{"compound": "Fe3Si", "space_group": "Fm-3m", "method": "WC", "remark": "doubtful: it includes the strain energy of another functional's geometry", "E_form [eV/atom]": -0.35, "measured": "formation enthalpy = -93.8 kJ/mol (298 K)"}
{"compound": "Al3As6Ga2In", "space_group": "P31m", "method": "r2SCAN meta-GGA", "E_form [eV/atom]": -0.52}
{"compound": "InLi2Tm", "space_group": "Fm-3m", "method": "MACE-MPA-0 (machine-learned potential)", "E_form [eV/atom]": -0.27}
{"compound": "GeO4Si", "space_group": "Pnc2", "method": "DFT-LDA", "remark": "doubtful: it includes the strain energy of another functional's geometry", "E_form [eV/atom]": -2.49}
{"compound": "Cd2Hg3SeTe4", "space_group": "Imm2", "method": "r2SCAN meta-GGA", "E_form [eV/atom]": -0.34}
{"compound": "AlGaIn2Se6", "space_group": "P-6m2", "method": "PBEsol+D3(BJ)", "remark": "doubtful: it includes the strain energy of another functional's geometry", "E_form [eV/atom]": -0.43}
{"compound": "BaMoO8SrW", "space_group": "I-4", "method": "DFT (PBEsol)", "E_form [eV/atom]": -2.64}
{"compound": "TiSn3S8", "space_group": "R-3m", "method": "DFT (PBEsol)", "E_form [eV/atom]": -0.60}
{"compound": "Ge2PdTi", "space_group": "Pmn21", "method": "PET-OMat-S (machine-learned potential)", "E_form [eV/atom]": -0.38}
{"compound": "Cd4SSeTe2", "space_group": "P3m1", "method": "DFT-LDA", "E_form [eV/atom]": -0.42}
{"compound": "Co2LiNaO4", "space_group": "Pmm2", "method": "DFT (PBEsol)", "E_form [eV/atom]": -1.36}
{"compound": "monoclinic CuF2", "space_group": "P21/c", "method": "DFT (PBE)", "remark": "not the ground state", "E_form [eV/atom]": -1.51, "measured": "formation enthalpy = -539 kJ/mol (298 K)"}